When InRhRuTi (No. 216) is calculated with DFT (r2SCAN), the isotropic Poisson ratio (VRH) is 0.293, the polycrystalline P-wave velocity is 5.838 km s⁻¹, the v<sub>t</sub> (polycrystal) is 3.158 km s⁻¹ and the Debye temperature from elastic wave velocities is 421.4 K.
We ran DFT (r2SCAN) on Lu5CSe4 (I4) (on the lattice of La5CSe4) and found that its average DOS within approximately ±0.2 eV of the Fermi level is 0.617 states/eV per atom, its elastic constant C<sub>11</sub> is 18.51 GPa, its elastic constant C<sub>12</sub> is 0.90 GPa, its elastic constant C<sub>13</sub> is 1.72 GPa, its elastic constant C<sub>33</sub> is -11.35 GPa and its elastic constant C<sub>44</sub> is 20.60 GPa.
When Ni<sub>2</sub>P (No. 136) is calculated with DFT-PBEsol, the average DOS within approximately ±0.2 eV of the Fermi level is 0.772 states/eV per atom.
We ran GLLB-SC on Ga<sub>2</sub>O<sub>7</sub>Si<sub>2</sub> (No. 12) (-2.4% uniaxial deformation along [001]) (remark: doubtful: the differences between the cells may be largely numerical noise or rounding) and found that its hole effective mass (harmonic mean over directions) is 1.581 m0.
We ran TM on NbSe<sub>8</sub>Ta<sub>2</sub>W (No. 25) ((010)-plane biaxial strain: +3%) and found that its average DOS within approximately ±0.4 eV of the Fermi level is 0.589 states/eV per atom.
We ran DFT (r2SCAN) on RbAuF4 (P4/mmm) and found that its density is 5.153 g cm⁻³, its average distance from each atom to its closest neighbor is 2.240 Å, its unit-cell parameter a is 4.258 Å, its cell length c is 6.371 Å and its ⟨d<sub>NN</sub>⟩ (Rb site, 8-fold coordination) is 3.243 Å. Experimentally, RbAuF4 (KBrF4 type, I4/mcm) has a density of 5.25 g/cm³ (powder, X-ray density).
When Cl<sub>4</sub>PbRb<sub>2</sub> (No. 12) is calculated with PET-OMat-S (machine-learned potential) (remark: doubtful: it relaxed to a cell whose proportions differ from the given one's by over 8%), the arithmetic mean of the Voigt and Reuss shear moduli is 6.80 GPa, the Young's modulus (Voigt–Reuss–Hill average) is 17.41 GPa, the isotropic Poisson ratio (VRH) is 0.281, the polycrystalline P-wave velocity is 2.527 km s⁻¹, the v<sub>t</sub> (polycrystal) is 1.395 km s⁻¹ and the Debye temperature from elastic wave velocities is 141.1 K.
When Sc4Co2Sn5 (C2/m) is calculated with MACE-MPA-0 (machine-learned potential), the lowest zone-center optical phonon frequency (negative if imaginary) is 39.88 cm-1.
We ran LDA (VWN) on AlSiTa (No. 151) and found that its average DOS within approximately ±0.2 eV of the Fermi level is 0.447 states/eV per atom.
When Pb2NbTaO6 (P4/mmm) (at 12 GPa) is calculated with MACE-MPA-0 (machine-learned potential), the cell volume per atom is 13.1 A^3/atom.
When CNNaO (No. 63) (P = 8 GPa) is calculated with r²SCAN+D3(BJ), the electron effective mass m* is 1.19 m0.
We ran DFT (r2SCAN) on TiSnSSe3 (Cm) (+1% biaxial strain in the (100) plane) and found that its average DOS within approximately ±0.2 eV of the Fermi level is 0.262 states/eV per atom.
When C<sub>8</sub>H<sub>26</sub>Al<sub>2</sub>N<sub>4</sub> (No. 2) ((001)-plane biaxial strain: -1%) is calculated with HSE06+D3, the computed lowest direct band-gap energy E<sub>dir</sub> is 5.135 eV.
When Ga<sub>3</sub>LaNi (No. 107) (uniaxial strain ∥ [001]: +1.5%, transverse dimensions constant) is calculated with DFT (r2SCAN), the average DOS within approximately ±0.2 eV of the Fermi level is 0.472 states/eV per atom, the strain energy E<sub>s</sub> is 1.735 meV/atom and the uniaxial tensile stress (negative in compression) is 2.142 GPa.
When SrPbSSe (R3m) (on the lattice of SrCaSSe) is calculated with B1WC, the computed lowest direct band-gap energy E<sub>dir</sub> is 2.246 eV.
When FeMn<sub>3</sub>Pt<sub>2</sub> (No. 123) is calculated with MACE-MPA-0 (machine-learned potential), the E<sub>f</sub> is -0.22 eV/atom.
We ran DFT (r2SCAN) on BaSrAu3 (Amm2) and found that its average DOS within approximately ±0.2 eV of the Fermi level is 0.410 states/eV per atom.
When Au<sub>2</sub>NiSn (No. 160) is calculated with SevenNet-0 (machine-learned potential), the lowest zone-center optical phonon frequency (negative if imaginary) is 65.24 cm-1.
We ran DFT (r2SCAN) on Mn2NiPd (P4/nmm) (remark: not the ground state; doubtful: it relaxed to a cell whose proportions differ from the given one's by over 8%) and found that its lowest zone-center optical phonon frequency (negative if imaginary) is 80.48 cm-1.
We ran r²SCAN+rVV10 on Te<sub>2</sub>Zr (No. 186) and found that its average DOS within approximately ±0.2 eV of the Fermi level is 0.252 states/eV per atom.
When Cd<sub>2</sub>HfO<sub>6</sub>Ti (No. 146) (-3% uniaxial deformation along [0001]) is calculated with N12 (remark: doubtful), the electron effective mass m* is 2.51 m0.
We ran GW (G0W0@r²SCAN) on Ca<sub>2</sub>NbO<sub>6</sub>Sc (No. 225) and found that its computed bandgap energy is 4.66 eV.
When U2SbN2 (P-3m1) is calculated with DFT (r2SCAN), the E<sub>f</sub> is -1.39 eV/atom.
When AsHInNa (No. 186) is calculated with DFT (LDA), the cell volume per atom is 20.1 A^3/atom.